## Hf$_4$Fe$_3$Rh (space group #123)
r2SCAN results
c$_{33}$: 261.5 GPa
c$_{44}$: 66.80 GPa
maximum spin magnetic moment on a single atom: 1.110 μB
Voigt-Reuss-Hill Poisson ratio ν$_{VRH}$: 0.309
polycrystalline P-wave velocity: 4.494 km/s
speed of sound (shear waves, polycrystal): 2.365 km/s

## HfNbInC (space group #164)
r2SCAN results
c$_{33}$: 273.4 GPa
c$_{44}$: 101.8 GPa
Voigt-Reuss-Hill Poisson ratio ν$_{VRH}$: 0.221
polycrystalline P-wave velocity: 5.438 km/s
speed of sound (shear waves, polycrystal): 3.254 km/s
Debye temperature Θ$_D$ from the average sound velocity: 419.7 K

## Ag$_8$Ni (space group #139)
PBEsol results
c$_{33}$: 152.8 GPa
c$_{44}$: 61.57 GPa
Voigt-Reuss-Hill Poisson ratio ν$_{VRH}$: 0.362
polycrystalline P-wave velocity: 4.091 km/s
speed of sound (shear waves, polycrystal): 1.904 km/s
Debye temperature Θ$_D$ from the average sound velocity: 253.7 K

## tetragonal NiPtGa₂N (space group P4/mmm), under 10 GPa
PBEsol results
c$_{33}$: 443.7 GPa
c$_{44}$: 9.94 GPa
Voigt-Reuss-Hill Poisson ratio ν$_{VRH}$: 0.431